DFT results

According to optB88-vdW on rev-vdW-DF2 geometries, an ordered monolayer of the thiol C11H24S (R-SH → RS* + ½ H2, R = undecyl) on bare RuAl(110) (5.32 molecules per nm², 2 per cell) (remark: not checked against measurements; r2SCAN+rVV10's magnetism here may be an artefact; noisy by about 0.05 eV) has a work function of the uncoated surface of 4.91 eV. At the HSE06 level, migration of the Pt interstitial in cubic scandium oxide (No. 206) (path: the lowest for long-range travel, charge +2) (remark: a rival form or path lies close; not checked against measurements) shows a lowest principal value of the saddle's elastic dipole less the ground state's orientation average (positive if it expands the crystal) of -2.6 eV, a middle principal value of the saddle's elastic dipole less the ground state's orientation average (positive if it expands the crystal) of 8.7 eV and a highest principal value of the saddle's elastic dipole less the ground state's orientation average (positive if it expands the crystal) of 14.3 eV.